{"compound": "NbC (niobium(IV) carbide)", "space_group": "Fm-3m", "system": "one H atom captured by the Nb monovacancy, H coordinated by 1 C", "method": "r2SCAN", "energy quantum of the softest of the three localised hydrogen vibrations with the host held fixed [meV]": 66, "H LVM energy (middle of 3 modes, fixed host) [meV]": 66, "vibrational quantum hν of H in a rigid host (stiffest of three modes) [meV]": 357}
{"compound": "TiN (titanium mononitride)", "space_group": "Fm-3m", "system": "one H atom captured by the N monovacancy, H coordinated by 6 Ti", "method": "r2SCAN", "energy quantum of the softest of the three localised hydrogen vibrations with the host held fixed [meV]": 105, "H LVM energy (middle of 3 modes, fixed host) [meV]": 105, "vibrational quantum hν of H in a rigid host (stiffest of three modes) [meV]": 105}
{"compound": "PtAl₂ (platinum dialuminide)", "space_group": "Fm-3m", "system": "one H atom captured by the Pt monovacancy, H coordinated by 2 Al", "method": "r2SCAN", "energy quantum of the softest of the three localised hydrogen vibrations with the host held fixed [meV]": 44, "H LVM energy (middle of 3 modes, fixed host) [meV]": 127, "vibrational quantum hν of H in a rigid host (stiffest of three modes) [meV]": 143}
{"compound": "IrO2", "space_group": "P42/mnm", "system": "H trapped at a vacancy of Ir, H next to 1 O", "method": "r2SCAN", "energy quantum of the softest of the three localised hydrogen vibrations with the host held fixed [meV]": 56, "H LVM energy (middle of 3 modes, fixed host) [meV]": 110, "vibrational quantum hν of H in a rigid host (stiffest of three modes) [meV]": 416}
{"compound": "TaN (tantalum mononitride)", "space_group": "P-62m", "system": "hydrogen in an interstitial position, most favorable position, H surrounded by 4 Ta and 6 N atoms", "method": "r2SCAN", "energy quantum of the softest of the three localised hydrogen vibrations with the host held fixed [meV]": 145, "H LVM energy (middle of 3 modes, fixed host) [meV]": 150, "vibrational quantum hν of H in a rigid host (stiffest of three modes) [meV]": 185}
{"compound": "Mo3Al", "space_group": "Pm-3n", "system": "interstitial H, another low site, H next to 3 Mo and 1 Al, 1.70 Å from the nearest ideal Mo site", "method": "r2SCAN", "energy quantum of the softest of the three localised hydrogen vibrations with the host held fixed [meV]": 143, "H LVM energy (middle of 3 modes, fixed host) [meV]": 146, "vibrational quantum hν of H in a rigid host (stiffest of three modes) [meV]": 216}
{"compound": "VN (vanadium mononitride)", "space_group": "P-6m2", "system": "Hᵢ diffusion, highest-energy transition state of 3D migration, H neighboring 1 N, host N off-site", "method": "r2SCAN", "lower vibrational energy ħω of H perpendicular to the migration path (host atoms fixed) [meV]": 255, "higher vibrational energy ħω of H perpendicular to the migration path (host atoms fixed) [meV]": 380}
{"compound": "MoP", "space_group": "P-6m2", "system": "interstitial H, most stable site, H next to 3 Mo", "method": "r2SCAN", "energy quantum of the softest of the three localised hydrogen vibrations with the host held fixed [meV]": 76, "H LVM energy (middle of 3 modes, fixed host) [meV]": 170, "vibrational quantum hν of H in a rigid host (stiffest of three modes) [meV]": 170}
{"compound": "Ta (tantalum metal)", "space_group": "Im-3m", "system": "Hᵢ diffusion, at the highest-energy saddle point for 3D diffusion, H coordinated by 5 Ta", "method": "r2SCAN", "lower vibrational energy ħω of H perpendicular to the migration path (host atoms fixed) [meV]": 164, "higher vibrational energy ħω of H perpendicular to the migration path (host atoms fixed) [meV]": 237}
{"compound": "Ta₂N (tantalum heminitride)", "space_group": "P-31m", "system": "one H atom captured by the Ta monovacancy, H adjacent to 3 Ta and 1 N", "method": "r2SCAN", "energy quantum of the softest of the three localised hydrogen vibrations with the host held fixed [meV]": 116, "H LVM energy (middle of 3 modes, fixed host) [meV]": 126, "vibrational quantum hν of H in a rigid host (stiffest of three modes) [meV]": 177}
{"compound": "W₂C (tungsten semicarbide)", "space_group": "P-31m", "system": "one H atom captured by the C monovacancy, most stable of the nonequivalent C vacancy sites, H neighboring 6 W", "method": "r2SCAN", "energy quantum of the softest of the three localised hydrogen vibrations with the host held fixed [meV]": 81, "H LVM energy (middle of 3 modes, fixed host) [meV]": 107, "vibrational quantum hν of H in a rigid host (stiffest of three modes) [meV]": 107}
{"compound": "TiSi₂ (titanium disilicide)", "space_group": "Cmcm", "system": "hydrogen in an interstitial position, most favorable position, H surrounded by 2 Si and 2 Ti atoms", "method": "r2SCAN", "energy quantum of the softest of the three localised hydrogen vibrations with the host held fixed [meV]": 103, "H LVM energy (middle of 3 modes, fixed host) [meV]": 127, "vibrational quantum hν of H in a rigid host (stiffest of three modes) [meV]": 160}